Relaxed structures from a DFT study of these cases:
- W on Ga's site with added H near the interface of amorphous SiO2 on amorphous InGaZnO4
- W on Ga's site near the interface of amorphous SiO2 on amorphous InGaZnO4

They can include metastable forms and reference structures, such as a clean host or a free molecule. Learned potentials proposed many of the starting structures, and made any amorphous part.

A periodic cell (Ga19HIn20O150Si35WZn20, charge +4), relaxed in r2SCAN:
246
Lattice="11 0 0 0 11 0 0 0 26.3236" pbc="T T T"
O 6.878 4.562 0.025
Si 9.316 10.123 0.116
O 7.619 9.988 0.183
O 4.666 10.28 0.24
O 6.704 1.917 0.4
O 9.753 0.575 0.548
Zn 0.462 5.809 0.508
O 1.545 7.487 0.503
Zn 8.843 2.182 0.552
O 4.629 3.781 0.582
Ga 6.274 0.18 0.72
O 2.121 2.523 0.73
O 1.993 10.404 0.83
In 5.394 5.822 0.904
O 9.565 6.052 0.986
O 6.608 7.51 1.178
O 9.998 9.06 1.176
Ga 0.902 8.792 1.82
Zn 3.039 3.886 1.933
In 8.612 7.593 1.855
O 9.12 3.318 2.11
In 1.872 1.04 2.18
O 1.123 4.795 2.162
Zn 4.592 9.457 2.521
O 6.074 10.866 2.508
O 4.337 5.456 2.702
Ga 10.739 3.698 2.823
O 2.702 8.494 2.789
O 0.001 7.562 3.104
O 6.031 2.915 3.207
O 0.702 10.29 3.194
Zn 7.887 2.583 3.326
O 3.496 10.983 3.31
O 0.527 2.133 3.383
O 3.196 2.592 3.447
Zn 3.686 7.051 3.675
O 8.148 8.547 3.663
Ga 5.589 4.583 3.797
Zn 0.901 5.997 3.764
Zn 7.48 10.346 3.784
In 5.051 1.248 3.98
O 7.052 5.707 3.959
O 8.55 0.957 4.131
Ga 2.269 9.841 4.088
O 5.112 8.331 4.178
O 10.421 4.66 4.474
In 10.623 0.676 4.582
Zn 6.798 7.483 4.773
In 9.969 8.254 4.76
O 2.439 6.214 4.964
Ga 2.534 2.229 5.127
O 6.278 10.954 5.286
O 1.676 0.613 5.44
In 8.477 5.042 5.377
O 4.821 4.623 5.487
O 7.38 3.279 5.612
O 2.636 9.095 5.7
O 9.925 10.05 5.716
Zn 5.059 9.41 5.833
O 4.204 1.832 5.912
O 8.661 7.041 5.989
In 7.944 1.272 6.229
O 10.121 1.964 6.238
Zn 10.925 3.742 6.199
O 0.225 7.303 6.212
O 1.927 3.586 6.322
Ga 3.201 5.004 6.271
Ga 2.003 7.542 6.438
Ga 5.782 3.603 6.727
O 6.18 7.973 6.86
In 2.103 10.584 7.234
O 9.555 4.825 7.349
O 6.233 1.925 7.533
O 3.088 6.423 7.462
Ga 9.987 6.765 7.5
O 4.307 10.199 7.487
Ga 4.626 1.034 7.612
Zn 9.909 10.082 7.606
O 6.67 4.945 7.762
Ga 7.47 8.873 7.778
O 7.915 10.728 7.862
O 4.106 3.94 7.954
Zn 10.548 1.81 8.196
Zn 5.625 6.596 8.289
O 1.785 8.724 8.257
O 0.361 0.062 8.352
O 2.884 1.284 8.412
O 9.203 8.332 8.375
O 8.671 2.197 8.47
Ga 2.505 3.104 8.479
Ga 8.088 3.991 8.575
O 0.69 3.338 8.834
O 0.292 6.34 8.858
Ga 7.13 1.187 9.231
In 2.281 6.995 9.386
O 6.779 8.791 9.52
In 4.824 9.571 9.504
O 5.28 0.63 9.577
Ga 10.781 4.77 9.619
O 4.408 7.555 9.65
Zn 0.776 9.487 9.718
Zn 5.101 3.895 9.769
O 6.826 3.051 9.869
O 8.926 4.965 9.973
O 3.324 3.111 10.328
O 6.065 5.669 10.441
In 8.495 9.277 10.528
O 10.314 10.196 10.669
In 3.269 1.105 10.788
O 3.205 10.045 10.843
O 3.064 5.773 10.858
O 7.782 0.348 11.032
O 1.304 8.075 11.125
Ga 7.763 5.786 11.202
O 9.766 2.441 11.321
O 0.504 4.893 11.338
Ga 4.673 6.498 11.297
Ga 10.558 0.801 11.554
Zn 2.373 4.142 11.618
In 7.751 2.656 11.7
O 8.315 7.479 11.729
O 1.303 1.356 11.784
O 5.727 2.389 12.258
O 5.199 8.437 12.39
In 0.624 6.665 12.52
In 2.482 9.124 12.548
Zn 10.528 3.768 12.552
O 7.628 4.591 12.604
O 3.585 1.039 12.973
Zn 7.985 0.215 13.059
O 4.683 5.687 13.103
O 9.957 10.949 13.183
Si 5.074 1.478 13.433
O 2.326 4.463 13.504
O 2.469 7.134 13.485
O 10.602 8.332 13.543
O 5.867 10.964 13.466
O 10.17 5.567 13.585
Zn 8.803 7.632 13.569
In 1.714 1.537 13.904
O 8.18 1.994 13.865
In 6.026 4.088 13.918
W 5.654 9.127 13.933
O 1.363 10.275 13.884
O 10.832 2.586 14.036
Si 3.237 5.728 13.952
O 7.691 9.411 14.083
Si 10.793 9.854 14.069
O 5.198 2.365 14.738
O 3.984 9.254 14.703
Si 9.415 2.448 14.845
O 6.169 7.609 14.807
H 7.886 9.683 15.018
Si 9.716 5.387 15.142
O 8.534 6.601 15.294
O 9.041 3.95 15.368
O 3.562 5.752 15.531
O 6.4 5.077 15.622
O 10.206 9.949 15.578
O 2.215 1.828 15.803
Si 6.952 6.515 15.831
O 9.664 1.478 16.099
O 10.926 5.679 16.124
O 5.433 10.478 16.219
Si 4.023 9.663 16.382
O 7.884 10.652 16.562
Si 9.491 10.966 16.631
O 2.705 10.431 16.769
O 4.372 3.697 16.995
Si 3.579 5.087 17.032
Si 2.453 1.033 17.161
O 4.34 8.363 17.213
Si 6.504 0.141 17.306
O 6.712 7.145 17.274
O 6.293 1.732 17.385
O 2.042 4.908 17.508
Si 0.531 5.481 17.625
Si 4.962 2.533 17.937
O 3.796 1.409 17.99
O 4.414 6.015 18.08
Si 5.294 7.356 18.081
O 10.032 10.747 18.108
O 1.211 1.165 18.158
O 0.551 6.969 18.255
O 10.558 4.493 18.451
O 6.343 10.459 18.743
Si 10.924 0.759 19.033
O 9.985 2.048 19.297
O 5.348 3.138 19.381
O 5.759 8.013 19.471
O 2.56 8.044 19.631
Si 1.09 7.356 19.727
Si 10.307 3.561 19.765
Si 5.809 9.572 19.998
O 4.267 9.905 20.346
O 0.369 0.031 20.379
O 3.11 4.068 20.369
O 0.103 8.405 20.459
O 0.654 3.464 20.642
O 1.225 5.989 20.564
Si 4.685 3.883 20.653
O 9.101 4.148 20.686
O 5.277 5.379 20.88
Si 3.263 8.769 20.914
Si 1.747 4.553 21.074
Si 0.562 9.725 21.304
O 6.673 9.814 21.316
O 2.108 9.517 21.75
O 4.005 7.624 21.793
O 4.917 3.022 21.996
Si 5.007 6.395 22.114
Si 8.798 3.992 22.273
O 7.498 3.075 22.513
O 6.452 6.994 22.479
O 10.724 9.912 22.643
O 1.933 4.682 22.666
Si 6.678 10.412 22.849
O 6.01 0.878 22.897
O 8.867 8.085 22.887
Si 6.067 2.476 22.989
O 10.141 3.428 22.975
O 8.534 5.434 23.033
Si 7.845 6.903 23.249
O 8.25 10.64 23.191
O 4.378 5.528 23.357
Si 9.392 9.533 23.428
Si 2.912 5.032 23.889
O 5.967 9.437 23.904
O 5.746 2.948 24.513
Si 10.55 3.423 24.546
O 2.346 6.325 24.713
O 0.707 2.326 24.815
O 2.944 3.675 24.794
O 7.578 6.937 24.866
O 9.736 9.51 25.003
O 2.82 9.085 25.088
O 2.967 0.902 25.185
O 10.89 4.909 25.158
O 9.1 3.167 25.279
Si 2.212 2.357 25.429
In 8.706 5.261 25.631
In 6.178 8.445 25.638
Si 2.742 7.56 25.686
Si 3.097 10.453 25.939
Si 5.931 3.239 26.086
O 4.296 7.28 26.174

A periodic cell (Ga19HIn20O150Si35WZn20, charge +3, net moment 1 μB), relaxed in r2SCAN:
246
Lattice="11 0 0 0 11 0 0 0 26.3236" pbc="T T T"
Si 9.315 10.113 0.12
O 7.619 9.987 0.188
O 4.698 10.281 0.165
O 6.715 1.915 0.443
O 9.761 0.563 0.549
O 1.541 7.486 0.518
Zn 8.842 2.165 0.598
O 4.632 3.766 0.614
Zn 0.453 5.803 0.551
Ga 6.269 0.173 0.724
O 2.125 2.516 0.749
O 2.029 10.406 0.839
In 5.385 5.82 0.912
O 9.551 6.041 1.004
O 6.598 7.509 1.175
O 9.999 9.042 1.168
Ga 0.902 8.771 1.847
In 8.6 7.59 1.861
Zn 3.021 3.89 1.955
O 9.105 3.308 2.144
In 1.873 1.026 2.194
O 1.108 4.784 2.19
O 6.046 10.839 2.503
Zn 4.604 9.421 2.604
O 4.31 5.457 2.699
Ga 10.733 3.674 2.85
O 2.716 8.48 2.811
O 10.997 7.542 3.109
O 6.018 2.906 3.199
O 0.697 10.269 3.192
O 3.493 10.965 3.331
O 0.511 2.1 3.395
O 3.174 2.569 3.441
Zn 7.871 2.571 3.363
O 8.156 8.568 3.648
Zn 3.678 7.035 3.729
Ga 5.571 4.578 3.785
Zn 0.867 5.976 3.827
Zn 7.465 10.345 3.773
O 7.031 5.703 3.919
In 5.03 1.253 3.984
O 8.55 0.935 4.135
Ga 2.256 9.834 4.107
O 5.127 8.296 4.236
O 10.409 4.617 4.492
In 10.614 0.656 4.62
Zn 6.847 7.484 4.808
In 9.969 8.253 4.766
O 2.418 6.203 4.992
Ga 2.503 2.218 5.125
In 8.451 5.016 5.332
O 6.265 10.963 5.265
O 1.664 0.592 5.442
O 4.787 4.608 5.458
O 7.346 3.257 5.62
O 2.615 9.081 5.708
O 9.986 10.02 5.77
O 4.183 1.844 5.903
O 8.636 7.017 5.904
Zn 5.09 9.425 5.874
In 7.914 1.238 6.234
O 0.218 7.232 6.189
O 10.066 1.922 6.283
O 1.869 3.58 6.276
Zn 10.871 3.704 6.262
Ga 3.169 4.971 6.27
Ga 1.984 7.552 6.496
Ga 5.713 3.577 6.725
O 6.208 8.045 6.905
In 2.062 10.548 7.249
O 9.469 4.827 7.306
O 3.22 6.455 7.43
O 6.19 1.883 7.508
Ga 9.974 6.724 7.484
O 4.287 10.188 7.508
Ga 4.57 1.023 7.615
O 6.545 5.005 7.703
Zn 9.922 9.978 7.679
O 4.018 3.948 7.898
O 7.896 10.723 7.882
Zn 5.324 6.616 7.976
Ga 7.454 8.855 7.969
O 1.746 8.661 8.232
Zn 10.447 1.738 8.262
O 9.191 8.247 8.349
O 0.341 0.023 8.409
O 2.834 1.266 8.357
O 8.591 2.245 8.526
Ga 2.455 3.07 8.47
Ga 7.967 4.048 8.52
O 0.629 3.287 8.769
O 0.357 6.226 8.782
Ga 7.074 1.148 9.176
In 2.304 6.951 9.401
O 5.225 0.647 9.608
Ga 10.771 4.706 9.612
O 4.442 7.584 9.556
In 4.78 9.602 9.582
O 6.824 8.909 9.722
O 6.634 3.179 9.758
Zn 4.942 4.121 9.861
O 8.924 4.886 9.912
Zn 0.987 9.606 9.878
O 3.234 3.1 10.278
O 3.368 5.634 10.695
In 3.214 1.126 10.818
O 6.228 5.787 10.812
In 8.503 9.342 10.831
O 2.972 10.09 10.751
O 10.379 10.212 10.783
O 7.777 0.521 10.958
O 1.418 8.023 11.093
O 9.835 2.444 11.324
O 0.46 4.937 11.332
Ga 7.979 5.753 11.29
Ga 4.761 6.721 11.294
In 7.798 2.681 11.378
Zn 2.302 4.227 11.545
Ga 10.661 0.842 11.637
O 8.982 7.257 11.694
O 1.346 1.527 11.845
O 4.774 8.474 12.239
In 0.231 6.851 12.325
O 5.982 2.568 12.434
Zn 10.296 3.884 12.583
O 8.114 4.412 12.595
In 2.58 8.973 12.692
O 3.682 1.286 12.934
O 7.655 9.337 12.899
Zn 8.048 0.329 13.062
O 4.472 5.916 13.203
O 10.007 0.112 13.278
O 5.92 0.103 13.401
Si 5.157 1.625 13.463
O 2.433 4.187 13.478
O 2.11 6.9 13.463
Zn 8.755 7.86 13.612
O 10.566 8.467 13.607
W 5.782 9.261 13.634
O 10.291 5.583 13.709
H 5.233 5.782 13.84
O 1.426 10.319 13.805
In 1.865 1.968 13.885
Si 2.994 5.634 13.989
O 8.258 1.974 14.133
O 10.866 2.756 14.114
Si 10.874 9.981 14.105
In 6.875 3.613 14.267
O 4.026 9.328 14.52
O 6.461 7.957 14.737
O 5.335 2.339 14.863
Si 9.558 2.479 15.003
O 6.254 5.41 14.959
Si 9.745 5.444 15.198
O 8.567 6.645 15.315
O 8.962 4.005 15.428
O 3.326 5.678 15.564
O 10.297 10.061 15.621
Si 6.94 6.659 15.65
O 2.215 1.941 15.841
O 10.913 5.621 16.239
Si 4.083 9.734 16.16
O 5.431 10.636 16.207
O 9.831 1.565 16.279
O 7.922 10.805 16.585
Si 9.526 0.012 16.685
O 2.77 10.486 16.651
O 4.466 3.805 17.039
O 4.388 8.405 16.989
Si 2.482 1.044 17.127
Si 3.487 5.079 17.074
O 6.587 6.937 17.166
Si 6.514 0.23 17.279
O 6.331 1.833 17.42
O 1.995 4.776 17.632
Si 0.513 5.426 17.728
O 3.797 1.478 17.981
Si 4.975 2.578 17.96
Si 5.207 7.392 17.953
O 4.228 6.127 18.073
O 1.248 1.094 18.154
O 10.041 10.709 18.167
O 0.575 6.929 18.314
O 10.499 4.482 18.549
O 6.346 10.545 18.727
Si 10.97 0.716 19.05
O 10.032 2.003 19.346
O 5.737 8.069 19.314
O 5.345 3.135 19.43
O 2.576 8.056 19.651
Si 10.292 3.514 19.836
Si 1.12 7.349 19.771
Si 5.807 9.599 19.922
O 4.277 9.923 20.336
O 0.433 0.017 20.41
O 3.1 4.034 20.42
O 0.13 8.393 20.503
O 1.266 5.993 20.623
O 0.639 3.467 20.713
Si 4.676 3.868 20.696
O 9.065 4.074 20.745
O 5.262 5.367 20.899
Si 3.296 8.781 20.922
Si 1.748 4.542 21.123
Si 0.602 9.715 21.337
O 6.673 9.768 21.262
O 4.055 7.64 21.791
O 2.146 9.503 21.79
O 4.912 3.014 22.044
Si 5.021 6.391 22.128
Si 8.785 3.953 22.335
O 6.482 6.956 22.477
O 7.487 3.046 22.6
O 1.931 4.664 22.714
O 10.754 9.899 22.672
Si 6.687 10.367 22.794
O 6.006 0.832 22.863
O 8.897 8.055 22.89
Si 6.051 2.425 23.024
O 10.137 3.399 23.023
O 8.541 5.407 23.082
O 8.259 10.61 23.127
Si 7.862 6.889 23.27
O 4.378 5.541 23.378
Si 9.402 9.517 23.418
Si 2.918 5.037 23.92
O 6.003 9.383 23.86
O 5.708 2.854 24.556
Si 10.557 3.416 24.589
O 2.339 6.332 24.727
O 0.72 2.324 24.838
O 2.957 3.687 24.833
O 7.587 6.945 24.881
O 9.716 9.512 24.998
O 2.81 9.085 25.091
O 2.974 0.909 25.184
O 10.896 4.904 25.189
O 9.113 3.158 25.33
Si 2.224 2.359 25.451
In 8.702 5.254 25.647
In 6.167 8.455 25.638
Si 2.735 7.566 25.7
Si 3.112 10.456 25.933
Si 5.923 3.217 26.111
O 4.29 7.28 26.178
O 6.855 4.56 26.314

A periodic cell (Ga19HIn20O150Si35WZn20, charge +3, net moment 1 μB), relaxed in r2SCAN:
246
Lattice="11 0 0 0 11 0 0 0 26.3236" pbc="T T T"
Si 9.357 10.16 0.083
O 4.76 10.315 0.076
O 7.665 10.014 0.203
O 6.737 1.936 0.434
O 9.812 0.617 0.468
Zn 8.861 2.2 0.547
Zn 0.487 5.835 0.482
O 1.578 7.524 0.508
O 4.657 3.795 0.59
Ga 6.298 0.192 0.722
O 2.147 2.54 0.707
O 2.117 10.439 0.822
In 5.418 5.841 0.909
O 9.587 6.091 0.92
O 10.071 9.106 1.127
O 6.611 7.543 1.154
In 8.645 7.661 1.728
Ga 0.939 8.814 1.83
Zn 3.024 3.914 1.923
O 9.105 3.346 2.086
O 1.108 4.812 2.137
In 1.913 1.06 2.172
O 6.038 10.827 2.494
Zn 4.598 9.441 2.642
O 4.305 5.473 2.683
Ga 10.726 3.71 2.801
O 2.758 8.515 2.824
O 0.03 7.599 3.103
O 0.738 10.336 3.122
O 5.993 2.884 3.191
O 0.518 2.145 3.34
Zn 7.865 2.652 3.323
O 3.174 2.598 3.427
O 3.507 10.983 3.377
O 8.181 8.633 3.501
Zn 3.66 7.035 3.728
Zn 7.517 10.409 3.743
Ga 5.538 4.553 3.772
O 7.046 5.617 3.775
Zn 0.865 5.997 3.763
In 5.052 1.241 4.018
O 8.55 1.016 4.109
Ga 2.235 9.872 4.124
O 5.137 8.279 4.293
O 10.387 4.66 4.443
In 10.619 0.7 4.546
Zn 6.864 7.446 4.471
In 9.899 8.221 4.742
O 2.404 6.183 4.962
Ga 2.509 2.239 5.114
In 8.429 5.075 5.338
O 6.325 10.966 5.271
O 1.659 0.62 5.427
O 4.81 4.66 5.477
O 7.342 3.307 5.588
O 9.984 10.039 5.641
O 2.364 9.056 5.713
O 8.397 7.106 5.781
O 4.185 1.88 5.902
Zn 5.276 9.379 5.918
In 7.938 1.314 6.237
O 10.116 1.962 6.226
Zn 10.886 3.757 6.187
O 0.106 7.146 6.156
O 1.893 3.584 6.306
Ga 3.188 4.997 6.3
Ga 1.874 7.475 6.436
Ga 5.745 3.618 6.732
In 1.996 10.545 7.246
O 9.504 4.88 7.28
O 4.189 10.228 7.329
O 6.066 8.195 7.391
O 6.192 1.93 7.509
O 2.955 6.404 7.472
Zn 9.859 10.106 7.522
Ga 4.566 1.039 7.596
Ga 10.042 6.691 7.586
O 6.643 4.954 7.776
O 4.07 3.942 7.929
O 7.914 10.723 7.857
Ga 7.603 8.864 8.102
Zn 10.491 1.794 8.211
O 9.337 8.278 8.273
O 1.667 8.702 8.314
O 0.273 0.04 8.389
O 2.813 1.255 8.406
O 8.616 2.231 8.397
Ga 2.476 3.089 8.46
Zn 5.733 6.544 8.512
Ga 8.015 3.983 8.619
O 0.657 3.309 8.805
O 0.326 6.287 8.925
Ga 7.097 1.188 9.204
In 4.961 9.469 9.203
In 2.324 7.003 9.437
O 5.23 0.539 9.458
Ga 10.795 4.705 9.662
O 4.406 7.575 9.672
Zn 0.484 9.341 9.705
Zn 5.035 3.916 9.849
O 6.925 8.828 9.848
O 6.768 3.083 9.886
O 8.954 4.921 9.939
O 3.277 3.067 10.288
O 6.175 5.816 10.544
O 3.253 5.646 10.734
In 3.128 1.084 10.768
O 10.24 10.182 10.825
O 7.708 0.527 10.883
O 3.473 10.018 11.049
O 1.386 8.121 11.157
In 8.327 9.498 11.165
Ga 7.896 5.733 11.274
O 9.765 2.436 11.378
O 0.505 4.894 11.364
Ga 4.706 6.564 11.406
H 4.305 10.132 11.534
Zn 2.354 4.176 11.577
Ga 10.545 0.797 11.684
In 7.728 2.489 11.741
O 1.282 1.392 11.799
O 8.86 7.252 11.759
O 5.714 2.405 12.301
In 0.255 6.799 12.33
O 4.788 8.251 12.444
Zn 10.451 3.793 12.59
O 7.687 4.481 12.614
O 3.579 1.07 12.936
In 2.549 8.834 12.854
O 4.593 5.547 13.138
O 7.678 9.32 13.273
O 9.932 10.987 13.332
O 2.209 6.747 13.424
Si 5.054 1.468 13.454
O 2.435 4.043 13.504
O 5.833 10.959 13.517
O 10.211 5.506 13.641
Zn 8.778 7.707 13.679
O 10.609 8.364 13.67
W 5.745 9.074 13.823
In 1.826 1.812 13.905
In 6.029 4.056 13.908
Si 3.122 5.475 13.945
O 1.402 10.278 13.861
Zn 8.017 0.138 14.025
O 8.189 2.027 14.05
O 10.839 2.627 14.084
Si 10.859 9.897 14.146
O 3.943 9.184 14.626
O 5.178 2.342 14.767
O 6.36 7.646 14.77
Si 9.474 2.506 14.963
Si 9.786 5.404 15.193
O 8.609 6.607 15.362
O 9.106 3.988 15.52
O 3.431 5.593 15.525
O 6.417 5.094 15.582
O 10.283 9.983 15.673
Si 7.008 6.51 15.829
O 2.172 1.823 15.867
O 0.022 5.706 16.141
O 9.756 1.514 16.197
O 5.372 10.536 16.206
Si 4.016 9.629 16.25
O 7.866 10.786 16.368
O 2.708 10.384 16.731
Si 9.489 10.992 16.661
O 4.364 3.663 17.044
Si 3.55 5.037 17.055
O 4.377 8.354 17.127
Si 6.485 0.148 17.232
Si 2.427 0.956 17.172
O 6.729 7.116 17.273
O 6.263 1.726 17.422
O 2.041 4.865 17.624
Si 0.555 5.503 17.658
O 3.742 1.375 18.041
Si 4.919 2.486 17.981
O 4.399 6.018 18.039
Si 5.288 7.354 18.024
O 1.161 1.002 18.163
O 9.86 10.762 18.191
O 0.597 7 18.263
O 10.522 4.564 18.473
O 6.473 10.392 18.647
Si 10.853 0.747 19.055
O 9.991 2.095 19.283
O 5.326 3.087 19.427
O 5.747 8 19.429
O 2.62 8.093 19.596
Si 1.161 7.392 19.719
Si 10.287 3.604 19.764
Si 5.878 9.565 19.916
O 4.35 9.956 20.281
O 0.259 0.066 20.441
O 3.097 4.016 20.409
O 0.173 8.432 20.459
O 0.627 3.525 20.649
O 1.315 6.034 20.565
Si 4.675 3.865 20.678
O 9.076 4.173 20.695
O 5.237 5.38 20.859
Si 3.331 8.839 20.859
Si 1.752 4.575 21.084
O 6.742 9.811 21.238
Si 0.607 9.754 21.307
O 2.182 9.625 21.672
O 4.046 7.69 21.765
O 4.926 3.038 22.04
Si 5.007 6.424 22.078
Si 8.802 4.007 22.284
O 6.476 6.972 22.427
O 7.507 3.091 22.538
O 1.917 4.708 22.679
O 10.831 9.839 22.695
O 6.065 0.867 22.849
Si 6.761 10.411 22.768
O 8.886 8.082 22.853
Si 6.087 2.463 23
O 10.153 3.44 22.964
O 8.546 5.444 23.065
O 8.34 10.66 23.074
Si 7.846 6.923 23.238
O 4.366 5.581 23.333
Si 9.435 9.523 23.391
O 6.097 9.41 23.827
Si 2.914 5.071 23.884
O 5.761 2.892 24.536
Si 10.576 3.439 24.531
O 2.346 6.359 24.714
O 0.741 2.349 24.784
O 2.972 3.716 24.79
O 7.572 6.971 24.851
O 9.712 9.505 24.975
O 2.998 0.938 25.136
O 10.919 4.924 25.135
O 2.847 9.11 25.058
O 9.129 3.181 25.268
Si 2.242 2.385 25.407
In 8.717 5.274 25.584
In 6.167 8.494 25.617
Si 2.764 7.595 25.679
Si 3.161 10.489 25.888
Si 5.954 3.244 26.097
O 4.316 7.298 26.155
O 6.89 4.581 26.312

A periodic cell (Ga19HIn20O150Si35WZn20, charge +3, net moment 1 μB), relaxed in r2SCAN:
246
Lattice="11 0 0 0 11 0 0 0 26.3236" pbc="T T T"
O 6.888 4.558 0.052
Si 9.319 10.109 0.115
O 7.622 10.002 0.181
O 4.657 10.29 0.271
O 6.708 1.918 0.425
O 9.778 0.562 0.523
O 1.555 7.473 0.544
Zn 8.85 2.163 0.569
O 4.628 3.788 0.587
Zn 0.462 5.794 0.571
Ga 6.277 0.178 0.734
O 2.066 2.533 0.717
O 1.968 10.401 0.807
In 5.439 5.834 0.951
O 9.569 6.013 1.057
O 6.71 7.486 1.189
O 10.004 9.042 1.166
Zn 3.019 3.922 1.891
Ga 0.891 8.795 1.863
In 8.694 7.583 1.985
In 1.813 1.035 2.153
O 9.165 3.177 2.193
O 1.099 4.791 2.235
Zn 4.55 9.478 2.519
O 6.086 10.887 2.521
O 4.339 5.473 2.702
O 2.616 8.517 2.837
Ga 10.741 3.677 2.922
O 10.898 7.559 3.139
O 6.1 2.958 3.223
O 0.676 10.354 3.156
O 3.463 10.992 3.241
O 3.225 2.603 3.331
Zn 7.914 2.463 3.41
O 0.612 2.161 3.562
Zn 3.642 7.068 3.674
Ga 5.588 4.608 3.815
O 8.179 8.602 3.776
In 4.995 1.308 3.869
Zn 0.809 6.001 3.874
Zn 7.346 10.335 3.935
O 7.071 5.719 3.965
O 5.116 8.325 4.1
Ga 2.224 9.916 4.133
O 8.551 0.856 4.289
O 10.339 4.619 4.54
In 10.637 0.633 4.704
Zn 6.782 7.488 4.795
In 9.979 8.246 4.893
Ga 2.43 2.31 4.969
O 2.417 6.236 4.954
O 6.035 0.031 5.298
O 1.817 0.607 5.382
In 8.41 5.028 5.428
O 4.818 4.745 5.486
O 2.715 9.068 5.685
O 4.236 2.075 5.775
O 7.276 3.248 5.762
Zn 4.95 9.347 5.814
O 10.813 9.853 5.849
O 8.633 7.056 6.062
O 1.831 3.619 6.166
Ga 3.14 4.994 6.237
O 0.232 7.049 6.205
O 10.077 1.888 6.348
Zn 10.848 3.681 6.323
In 7.859 1.274 6.39
Ga 1.971 7.564 6.473
Ga 5.602 3.54 6.726
O 6.135 7.945 6.791
O 8.235 10.326 7.058
Ga 4.5 0.956 7.242
In 1.937 10.512 7.202
O 9.393 4.784 7.365
O 3.208 6.462 7.418
O 4.313 10.159 7.515
Ga 10.012 6.655 7.574
O 6.035 1.812 7.727
Ga 7.512 8.763 7.704
Zn 10.033 9.88 7.651
O 3.908 3.914 7.834
O 6.416 4.904 7.865
Zn 5.299 6.626 8.006
O 2.862 1.204 8.162
O 1.674 8.628 8.193
Zn 10.324 1.674 8.338
Ga 2.401 2.95 8.41
O 0.328 0.026 8.498
O 8.415 2.135 8.513
O 9.195 8.157 8.48
Ga 7.932 4.007 8.599
O 0.577 3.22 8.674
O 0.386 6.137 8.826
In 2.336 6.928 9.377
O 6.902 9.308 9.398
Ga 6.763 1.425 9.559
Zn 4.862 4.061 9.65
O 4.404 7.665 9.551
In 4.791 9.666 9.556
Ga 10.835 4.603 9.664
Zn 0.999 9.591 9.914
O 6.634 3.302 10.01
O 8.991 4.762 9.984
O 5.134 0.63 10.074
O 3.153 2.985 10.2
O 3.643 5.511 10.502
O 6.543 6.466 10.591
In 8.556 9.042 10.598
O 2.876 10.05 10.755
O 10.305 10.138 10.753
In 3.213 1.076 10.923
O 7.788 0.754 11.048
O 1.451 7.94 11.074
Ga 8.069 5.809 11.227
Ga 4.888 6.715 11.239
O 9.96 2.487 11.329
O 0.697 4.877 11.288
Zn 2.573 4.229 11.535
Ga 10.582 0.766 11.602
O 9.209 7.218 11.62
In 7.931 2.784 11.744
O 1.317 1.349 11.917
O 4.77 8.468 12.23
In 0.338 6.753 12.345
O 5.78 2.579 12.459
Zn 10.918 3.664 12.609
O 7.734 4.679 12.629
In 2.61 8.956 12.665
O 7.606 9.185 12.751
Zn 8.047 0.197 12.961
O 3.699 1.07 13.066
O 4.653 5.788 13.063
O 9.992 10.962 13.253
O 2.555 4.215 13.434
O 2.273 6.914 13.423
O 6.026 0.035 13.53
Si 5.192 1.476 13.487
Zn 8.787 7.791 13.509
O 10.352 5.39 13.587
W 5.817 9.121 13.638
O 10.623 8.334 13.661
O 8.26 1.996 13.838
In 6.013 4.282 13.751
Si 3.189 5.643 13.898
O 1.4 10.233 13.915
In 1.775 1.459 13.989
Si 10.825 9.862 14.138
O 10.92 2.54 14.159
O 4.039 9.285 14.526
O 6.41 7.744 14.665
O 5.34 2.381 14.842
Si 9.449 2.437 14.869
Si 9.777 5.348 15.089
O 8.602 6.582 15.157
O 9.06 3.941 15.385
O 6.37 5.167 15.509
O 3.518 5.664 15.484
O 10.191 9.964 15.629
H 5.66 2.131 15.737
Si 7.029 6.57 15.718
O 2.379 1.81 15.848
O 10.921 5.674 16.144
O 9.609 1.478 16.15
Si 4.045 9.658 16.165
O 5.318 10.655 16.248
O 7.8 10.702 16.599
Si 9.404 10.956 16.649
O 2.721 10.36 16.717
Si 3.569 5.109 17.018
O 4.426 8.357 17
O 4.322 3.687 17.069
Si 2.471 0.932 17.175
O 6.782 7.162 17.178
Si 6.429 0.18 17.312
O 6.179 1.804 17.33
O 2.049 4.974 17.556
Si 0.513 5.487 17.636
Si 5.34 7.402 17.941
Si 4.86 2.528 18.042
O 4.461 6.056 18
O 1.156 1.045 18.078
O 3.727 1.38 18.117
O 9.926 10.718 18.142
O 0.471 6.965 18.288
O 10.579 4.463 18.466
O 6.29 10.595 18.795
Si 10.892 0.701 19.008
O 10.011 2.022 19.305
O 5.763 8.079 19.342
O 5.325 3.101 19.465
O 2.511 8.028 19.624
Si 1.039 7.348 19.744
Si 10.324 3.531 19.772
Si 5.768 9.6 19.968
O 4.221 9.891 20.327
O 0.379 0.004 20.362
O 3.108 4.108 20.422
O 0.062 8.393 20.493
O 1.185 5.991 20.597
O 0.659 3.455 20.675
Si 4.674 3.886 20.718
O 9.1 4.104 20.681
O 5.312 5.364 20.909
Si 3.235 8.747 20.895
Si 1.726 4.567 21.111
Si 0.549 9.716 21.311
O 6.606 9.788 21.319
O 4.003 7.606 21.757
O 2.091 9.482 21.76
O 4.887 3.023 22.06
Si 5.01 6.398 22.122
Si 8.784 3.974 22.265
O 7.485 3.053 22.514
O 6.441 7.016 22.5
O 10.714 9.933 22.65
O 1.909 4.706 22.704
Si 6.651 10.389 22.849
O 5.99 0.862 22.911
O 8.872 8.075 22.872
Si 6.061 2.459 23.017
O 10.121 3.432 22.993
O 8.515 5.428 22.985
Si 7.851 6.892 23.238
O 8.229 10.622 23.16
O 4.371 5.534 23.361
Si 9.379 9.528 23.417
Si 2.916 5.029 23.914
O 5.97 9.426 23.937
O 5.765 2.936 24.541
Si 10.541 3.435 24.56
O 0.7 2.33 24.79
O 2.954 3.655 24.791
O 2.38 6.306 24.775
O 7.605 6.917 24.858
O 9.709 9.493 24.993
O 2.838 9.064 25.109
O 2.962 0.897 25.187
O 10.89 4.917 25.183
O 9.101 3.178 25.312
Si 2.198 2.348 25.421
In 8.716 5.277 25.683
Si 2.764 7.551 25.739
In 6.236 8.431 25.668
Si 3.094 10.446 25.948
Si 5.937 3.24 26.113
O 4.325 7.294 26.234
